[DFT (r2SCAN)] zinc-blende Ge0.5Si0.5, N interstitial defect, ordered approximant, net defect charge +1 e (remark: rough, as its electronic state depends on the k-points): radial distance R of the 2 nearest Si atoms from N = 1.76 Å, force constant k of the N–Si stretch (2 nearest Si atoms) = 14.6 eV/Å², distance between N and its nearest Ge neighbour = 1.86 Å, N–Ge stretching force constant for the nearest Ge atom = 16.2 eV/Å²